Computed values

Within r2SCAN on r2SCAN+rVV10 geometries, a surface Ti atom (bonded to 2 O and 3 N, and to O of the adsorbate; 1.1 Å below the adsorbate-free surface's top heavy atom; one of 3 alike) beside reacted butanal (turned into C4H9O2 (with OH from the slab, on Ti)) on TiN(111), with a full layer of O in the places of the next N, and H on one O in three (coverage 1.08 per nm²) (remark: an idealized termination; other products may be lower) is found to have a ground-state Bader charge of Ti of 1.94 e, a Q_Bader of Ti (final state, incl. core-hole charge) of 1.56 e and a spread of the Ti 2p3/2 initial-state shifts across like atoms (highest minus lowest) of 0.13 eV.